DFT results

crystal  case  method  remark  initial-state Zn 1s binding-energy shift (relative to its element's mean in the defect-free film) [eV]  initial-state Zn 1s binding-energy shift (relative to the same atom without the defect) [eV]
amorphous Ga-Zn oxide (Ga:Zn = 1:2)  Zn atom (bonded to 4 O; 3.49 Å from the defect) at an O vacancy holding one H (charge +1; as H on metal; the missing O was bonded to 1 Ga and 2 Zn; nearest metals Ga at 1.7 Å, Zn at 2.0 Å, Zn at 2.1 Å, Ga at 3.0 Å and Zn at 3.4 Å)  DFT (r2SCAN)  not checked against measurements; a learned potential made the glass; without the cell's charged background, about 0.2 eV higher per unit of positive charge; with the core hole its sign may differ  -0.10  0.20
a-Ga-Zn-O (cation ratio Ga:Zn = 1:5)  Zn atom (bonded to 4 O; 3.71 Å from the defect) at an O vacancy (charge 0; the missing O was bonded to 1 Ga and 3 Zn; nearest metals Zn at 1.5 Å, Zn at 1.6 Å, Zn at 1.6 Å, Ga at 2.6 Å and Zn at 3.2 Å)  DFT (r2SCAN)  not checked against measurements; a learned potential made the glass; with the core hole its sign may differ  -0.09  -0.07
a-In-Zn-O (cation ratio In:Zn = 1:1)  Zn atom (bonded to 4 O; 3.90 Å from the defect) at an O vacancy (charge +2; the missing O was bonded to 4 In; nearest metals In at 1.7 Å, In at 2.5 Å, In at 2.7 Å, In at 2.7 Å and Zn at 3.5 Å)  DFT (r2SCAN)  not checked against measurements; a learned potential made the glass; the structure isn't a minimum in HSE06; without the cell's charged background, about 0.2 eV higher per unit of positive charge; with the core hole its sign may differ  0.12  -0.08
amorphous mixed oxide of indium, gallium and zinc in the atomic proportions 2:3:1  Zn atom (bonded to 4 O; 2.79 Å from the defect) at an O vacancy holding one H (charge -1; as H on metal; the missing O was bonded to 1 In and 2 Ga; nearest metals In at 1.8 Å, Ga at 1.8 Å, Ga at 2.4 Å, Zn at 2.8 Å and In at 2.9 Å)  DFT (r2SCAN)  not checked against measurements; a learned potential made the glass; metals trap two of the electrons, and in HSE06 such forms are almost never as stable as charge +1; without the cell's charged background, about 0.2 eV higher per unit of positive charge; with the core hole its sign may differ  0.26  0.12
a-In-Zn-O (cation ratio In:Zn = 1:2)  Zn atom (bonded to 4 O and 1 H; to 4 O without the defect; 2.09 Å from the defect) at interstitial H (charge -1; as H on metal; nearest metals In at 1.8 Å, Zn at 1.9 Å, Zn at 2.1 Å, In at 2.9 Å and In at 2.9 Å)  DFT (r2SCAN)  not checked against measurements; a learned potential made the glass; usually not the lowest form at this charge; without the cell's charged background, about 0.2 eV higher per unit of positive charge; with the core hole its sign may differ  -0.05  0.07
amorphous mixed oxide of indium, gallium and zinc in the atomic proportions 1:3:6  Zn atom (bonded to 4 O; 3.97 Å from the defect) at interstitial H (charge -1; as a hydroxyl; nearest metals Zn at 2.6 Å, Zn at 2.7 Å, Zn at 2.9 Å, Ga at 3.0 Å and In at 3.2 Å)  DFT (r2SCAN)  not checked against measurements; a learned potential made the glass; it may ionize in a larger cell; metals trap two of the electrons, and in HSE06 such forms are almost never as stable as charge +1; without the cell's charged background, about 0.2 eV higher per unit of positive charge; with the core hole its sign may differ  -0.15  -0.16
amorphous mixed oxide of indium, gallium and zinc in the atomic proportions 1:1:2  Zn atom (bonded to 4 O; 3.67 Å from the defect) at an O vacancy (charge 0; the missing O was bonded to 2 In and 1 Ga; nearest metals Ga at 1.5 Å, In at 1.7 Å, In at 2.2 Å, Ga at 3.3 Å and Ga at 3.5 Å)  DFT (r2SCAN)  not checked against measurements; a learned potential made the glass; with the core hole its sign may differ  0.70  0.02
amorphous In-Ga-Zn oxide (In:Ga:Zn = 3:1:1)  Zn atom (neighbours O at 1.90, 1.91 and 1.94 Å; nearest metal In at 2.97 Å; 3.68 Å from the defect) at interstitial H (charge +1; as a hydroxyl; nearest metals Ga at 2.4 Å, In at 2.6 Å, In at 2.7 Å, Zn at 2.8 Å and In at 3.0 Å)  DFT (r2SCAN)  not checked against measurements; a learned potential made the glass; without the cell's charged background, about 0.2 eV higher per unit of positive charge; with the core hole its sign may differ  0.59  0.26
amorphous mixed oxide of indium, gallium and zinc in the atomic proportions 2:1:3  Zn atom (bonded to 4 O; 3.13 Å from the defect) at an O vacancy holding one H (charge -1; as H on metal; the missing O was bonded to 2 In and 1 Ga; nearest metals Ga at 2.0 Å, In at 2.4 Å, In at 2.4 Å, Zn at 3.1 Å and Ga at 3.1 Å)  DFT (r2SCAN)  not checked against measurements; a learned potential made the glass; it may ionize in a larger cell; metals trap two of the electrons, and in HSE06 such forms are almost never as stable as charge +1; includes a lasting rearrangement of the glass; without the cell's charged background, about 0.2 eV higher per unit of positive charge; with the core hole its sign may differ  0.26  -0.01
amorphous mixed oxide of indium, gallium and zinc in the atomic proportions 5:1:6  Zn atom (bonded to 4 O; 2.15 Å from the defect) at an O vacancy holding one H (charge -1; as H on metal; the missing O was bonded to 4 Zn; nearest metals Zn at 1.8 Å, Zn at 1.9 Å, Zn at 2.1 Å, Zn at 2.1 Å and Ga at 3.5 Å)  DFT (r2SCAN)  not checked against measurements; a learned potential made the glass; it may ionize in a larger cell; metals trap two of the electrons, and in HSE06 such forms are almost never as stable as charge +1; without the cell's charged background, about 0.2 eV higher per unit of positive charge; with the core hole its sign may differ  0.15  0.45
amorphous Ga-Zn oxide (Ga:Zn = 1:1)  Zn atom (bonded to 6 O; to 5 O without the defect; 2.46 Å from the defect) at interstitial H (charge -1; as a hydroxyl; nearest metals Zn at 2.2 Å, Zn at 2.5 Å, Ga at 2.7 Å, Ga at 2.8 Å and Ga at 3.0 Å)  DFT (r2SCAN)  not checked against measurements; a learned potential made the glass; metals trap two of the electrons; without the cell's charged background, about 0.2 eV higher per unit of positive charge; with the core hole its sign may differ  -0.60  -0.63
a-In-Zn-O (cation ratio In:Zn = 5:1)  Zn atom (bonded to 5 O; 3.97 Å from the defect) at interstitial H (charge +1; as a hydroxyl; nearest metals Zn at 2.3 Å, Zn at 2.3 Å, In at 2.5 Å, In at 2.6 Å and In at 2.7 Å)  DFT (r2SCAN)  not checked against measurements; a learned potential made the glass; without the cell's charged background, about 0.2 eV higher per unit of positive charge; with the core hole its sign may differ  -0.15  0.08